{"formula": "W3TcAs8", "sg": "C2/m, monoclinic", "xc": "DFT (r2SCAN)", "bulk modulus [GPa]": 154}